Calculated properties

Calculations on the reaction Al-O + H2S → Al-SH + H-O of one molecule with one Al-O bond in amorphous LaAlO3 (at one 1.73 Å bond picked for a low transition state, with the attacked Al bonded to 4 O, and the leaving O to 2 Al and 1 La at angles of 114° and 138° to the bond) with transition-state theory on r2SCAN+rVV10 (remark: not checked against measurements; a learned potential made the glass; other bonds change too; the search is unsure in glasses with a metal; the attacked bond doesn't fully break; no tunnelling or back reaction) yield a log10 of the rate constant in s⁻¹ (once the molecule is beside the bond, 400 °C) of 12.6 and a log10 of the rate constant in s⁻¹ (once the molecule is beside the bond, 900 °C) of 12.8. Calculations on one impact of a neutral 25 eV Ar atom on adsorbate-free monoclinic HfO2(001) surface after reconstruction (along the normal, straight-in line passing 1.65 Å from O (z = −0.1 Å) and 1.17 Å from O (z = −1.7 Å), z from the top, slab at 0 K, depth convention positive below the host's highest atom) with r2SCAN molecular dynamics (remark: the total energy wasn't well conserved; one trajectory, not a mean) yield a kinetic energy of the slab (at 284.1 fs) of 10.92 eV. Calculations on an O atom (bonded to 1 In and 3 Zn at 1.93 to 2.22 Å) in amorphous In-Ga-Zn oxide (In:Ga:Zn = 2:1:3) (defect-free, quenched sample 5) with LAK on r2SCAN geometries (remark: such values missed their lab check; a learned potential made the glass) yield a quadrupole coupling C_Q of ¹⁷O of -1.55 MHz. Calculations on a C atom (bonded to 3 H and C; one of 4 alike) of gaseous neopentane (one molecule in free space) with CCSD(T) with a fixed core hole on r2SCAN+rVV10 geometries yield a core-level C 1s binding-energy shift (relative to C bonded to 4 H in gaseous CH4) of -0.52 eV. Calculations on silicon-site ruthenium (RuSi) in zirconium silicate in #141 with G0W0 from r2SCAN + r2SCAN relaxation energies (remark: less sure for a partly filled d or f shell; the host's gap may be too narrow; not converged with the cell's size; not checked against measurements) yield a transition level above valence band (+1/0) of 3.00 eV and a transition level above valence band (0/-1) of 4.01 eV. With G0W0@ωB97X-D3(BJ)//ωB97X-D3(BJ), we obtain for gaseous SiCl2(OMe2) (name: dichloro(dimethyl ether)silicon) a binding energy of occupied level 1 (counted from the highest, with levels of like energy grouped) of 8.7 eV, a binding energy of occupied level 2 (counted from the highest, with levels of like energy grouped) of 10.9 eV, a binding energy of occupied level 3 (counted from the highest, with levels of like energy grouped) of 11.3 eV, a binding energy of occupied level 4 (counted from the highest, with levels of like energy grouped) of 11.6 eV, a binding energy of occupied level 5 (counted from the highest, with levels of like energy grouped) of 12.1 eV and a binding energy of occupied level 6 (counted from the highest, with levels of like energy grouped) of 12.3 eV. Calculations on the reaction Ni(CH2CHCH2)(Cp)* → Ni(CH2CHCH)(Cp)* + H* on Ni-terminated δ-Ni2Si(100) (axes b < a < c) precovered with 4.8 I per nm² (surface cell area 1.05 nm²) with rev-vdW-DF2 (remark: this method missed its lab check on clean surfaces' barriers; the barrier may be too high, as the path starts above the reactants' lowest state; the layer rearranges into a higher form than its reference, and a lower one may exist) yield an activation barrier from the adsorbed reactant of 1.28 eV and an energy of the transition state relative to the gas-phase reactant of 0.44 eV. With DFT-HSE06, we obtain for Si on Al's site next to Si on Al's site in θ-Al2O3 in C2/m (in its lowest form at each charge) (remark: the pair may not be bound; its two charges lie on unlike sites or axes; not checked against measurements) a transition level above valence band (+2/0) of 5.28 eV, a pressure coefficient of the transition level's height above the valence band (+2/0) of 4 meV/GPa and a pressure coefficient of the transition level's depth below the conduction band (+2/0) of 42 meV/GPa. With RPBE on r2SCAN+rVV10 geometries, we obtain for ferroelectric t-PbTiO3(001) (P4mm) between (001)-oriented rhodium plates with no voltage across them (16 cation planes, lower termination TiO2, upper termination PbO, face-centered cubic Rh epitaxially strained to the film, no intermixing, single domain) (remark: not checked against measurements; carriers spilled into the film in r2SCAN+rVV10, so barriers and fields reflect a pinned band edge, not the interface) a difference between the polarities in the two interfaces' mean electron barrier (polarized up minus down) of 0.55 eV. Calculations on reacted Cl2 (split into 2 × Cl (on Cu)) on bare Cu(100) surface (at a coverage of 0.99/nm²) with r2SCAN on r2SCAN+rVV10 geometries (remark: other products may be lower) yield a work function with the adsorbate of 4.72 eV. With DFT-r2SCAN, we obtain for aluminum-site cadmium (CdAl) in niobium trialuminide in #139 (most favorable crystallographically distinct site) a Bader charge of Cd of -0.93 e, a magnetic moment of Cd of 0 μB, a relaxation volume of 5.6 Å³, a shortest Cd-Al distance of 2.73 Å and a shortest Cd-Nb distance of 2.94 Å. Calculations on interstitial B in diamond-cubic Ge in Fd-3m (charge -1) with PBEsol (partly with r2SCAN force constants) + T-matrix (remark: not checked against measurements; rough, as its electronic state depends on the k-points; the host's gap nearly or wholly closes in this functional; sensitive to a small gap between the defect's levels) yield a lowest resonant phonon-scattering frequency (sharp or broad, from the scattering phase shifts) of 1.5 THz. Calculations on the band of the O-H stretch of weakly hydrogen-bonded OH bonded to Si (one mode per cell) at the reacting site before the step Hf-O-H* + ZnEt2 → Hf-O-ZnEt* + C2H6 (earlier: HfCl4 binds at O-H and loses Cl as HCl, then H2O replaces the grafted group's Cl with OH, releasing HCl (three times)) on α-cristobalite SiO2(101) surface with 4.9 single silanol groups per nm² (cell area 1.6 nm²) with r2SCAN+rVV10 (remark: not checked against measurements) yield an infrared intensity (per cell, field normal to the surface) of 4.0 km/mol. With rev-vdW-DF2, we obtain for an ordered monolayer of the carboxylic acid C3H6O2 (R-COOH → RCOO* + ½ H2, R = ethyl) on bare Ag(111) (remark: not checked against measurements; a small difference, which magnifies errors) a reaction energy per added molecule (on going from 3.97 to 4.63 per nm², negative if favourable) of -0.3 eV and a reaction energy per added molecule (on going from 4.63 to 5.56 per nm², negative if favourable) of -0.5 eV. Calculations on a random O atom in amorphous Ga-Zn oxide (Ga:Zn = 1:1) (defect-free) with r2SCAN with a full core hole (remark: such values missed their lab check; a learned potential made the glass) yield a scatter (1σ) of the centroid of the O K-edge absorption (over 64 sites) of 0.21 eV, a centroid of the O K-edge absorption (over 528 to 548 eV, with 1 eV broadening, calibrated to ZnO's measured peak, mean over the 27 sites where it's bonded to 2 Ga and 1 Zn) of 538.78 eV, a centroid of the O K-edge absorption (over 528 to 548 eV, with 1 eV broadening, calibrated to ZnO's measured peak, mean over the 5 sites where it's bonded to 2 Ga and 2 Zn) of 538.76 eV, a centroid of the O K-edge absorption (over 528 to 548 eV, with 1 eV broadening, calibrated to ZnO's measured peak, mean over the 5 sites where it's bonded to 3 Ga) of 538.80 eV, a centroid of the O K-edge absorption (over 528 to 548 eV, with 1 eV broadening, calibrated to ZnO's measured peak, mean over the 12 sites where it's bonded to 1 Ga and 2 Zn) of 538.65 eV and a centroid of the O K-edge absorption (over 528 to 548 eV, with 1 eV broadening, calibrated to ZnO's measured peak, mean over the 12 sites where it's bonded to 1 Ga and 3 Zn) of 538.55 eV. With DFT-HSE06, we obtain for Y on Zr's site in monoclinic ZrO2 in P21/c (net spin 1 μB at charge 0 and 0 μB at charge -1) (remark: the same atoms are lower as another defect; the host also self-traps holes; from an extrapolated curve; such barriers missed their lab check, and real ones can be far lower) a classical capture barrier from the configuration-coordinate curves (hole capture at charge -1) of 0.07 eV and a Marcus capture barrier (hole capture at charge -1) of 0.09 eV. With harmonic transition-state theory on RPBE//rev-vdW-DF2, we obtain for the reaction SiClOCH3* → SiOCH3* + Cl* on Si-terminated HfSi(210) (axes b < c < a) a log10 of the forward rate constant in s⁻¹ (200 °C) of 12.0, a log10 of the forward rate constant in s⁻¹ (300 °C) of 12.2, a log10 of the forward rate constant in s⁻¹ (400 °C) of 12.3 and a log10 of the backward rate constant in s⁻¹ (300 °C, per site at unit coverages) of 9.0. With rev-vdW-DF2, we obtain for an ordered monolayer of the amine C10H6F17N (R-NH2 → RNH2*, R = 1H,1H,2H,2H-perfluorodecyl) on clean RuAl(110) (coverage 2.28 molecules nm⁻², 2 per surface cell) (remark: this kind of calculation missed its lab check; r2SCAN+rVV10's magnetism here may be an artefact; such tilts were far too large) a mean tilt of the tails from the surface normal of 55.5 degrees. Calculations on Pca21-phase Hf0.5Zr0.5O2 doped with 12.5% Gd and 6.25% Si (cation-site basis) and containing 3.12% compensating O vacancies (O-site basis) (stress-free, one Hf13Zr13Gd4Si2O62 SQS, monodomain, 1 = long axis, 3 = polarization direction with fluorite as the nonpolar reference) with DFT-r2SCAN (remark: not checked against measurements; a more distorted form of the stress-free polar phase is lower) yield a piezoelectric constant e33 of -1.39 C/m², a piezoelectric constant e31 of -1.75 C/m², a piezoelectric constant e32 of -1.25 C/m², a piezoelectric constant e15 of -0.05 C/m² and a piezoelectric constant e24 of 0.50 C/m². Calculations on heavily S-doped GaAlAs2 (P-4m2) with 3.12% substitution on the As sublattice (6.8×10²⁰ cm⁻³) (ordered alloy, periodic dopants in charge state q = 0, undoped lattice parameters from r2SCAN, w/o SOC) with TASK on r2SCAN geometries (remark: the same calculation in HSE06 missed its lab check) yield an optical effective mass along c (undoped host with as many electrons in rigid bands) of 0.379 m_e and an optical effective mass perpendicular to c (undoped host with as many electrons in rigid bands) of 0.320 m_e. With harmonic transition-state theory on rev-vdW-DF2, we obtain for dissociation of adsorbed CH2OH into CHOH* and H* on Al-terminated NiAl(100) (remark: this method missed its lab check on barriers) a log10 of the forward rate constant in s⁻¹ (200 °C) of -1.0, a log10 of the forward rate constant in s⁻¹ (300 °C) of 1.6, a log10 of the forward rate constant in s⁻¹ (400 °C) of 3.3 and a log10 of the backward rate constant in s⁻¹ (300 °C, per site at unit coverages) of 2.9. Calculations on the reaction 3 WO2Cl2(g) + 2 CH3CH2I(g) → W(s) + 2 WOCl3(g) + 4 CO(g) + 4 H2(g) + 2 HI(g) with rev-vdW-DF2 (remark: this method missed its lab check, putting depositions too far uphill) yield an electronic reaction energy of 10.44 eV, a reaction free energy with each gas at 1 bar (200 °C) of 4.59 eV, a reaction free energy with each gas at 1 bar (300 °C) of 3.61 eV and a reaction free energy with each gas at 1 bar (400 °C) of 2.63 eV. With r2SCAN+rVV10, we obtain for the band of the C-H stretch of CH3 bonded to N (mixed with the antisymmetric C-H stretch of CH3 bonded to N; the 2nd highest in wavenumber of 4 such; 2 modes per cell) at the reacting site after the step Hf(NMe2)4 → Hf(NMe2)3* + NMe2* on Ru(0001) with a (2×2) O adlayer at quarter-monolayer coverage in hcp hollows (cell area 1.0 nm²) (remark: the product may have lower forms) a mean length of the stretching bonds of 1.101 Å, a Cartesian force constant between the bond's two atoms (along the bond) of 27.5 eV/Å² and a share of the named motion in the band of 66 %. With LDA + Kubo-Greenwood on PBEsol geometries, we obtain for randomly distributed Ru_Hf substitutional defects in hafnium nitride in #225 (concentration 24% on the hafnium sublattice, 12.0 per 100 sites overall, frozen ions, orientationally averaged) (remark: the true value may be far higher, owing to localization; not fully relaxed) a residual resistivity of 446 μΩ cm and a residual resistivity per defect concentration of 37 μΩ cm per % of sites.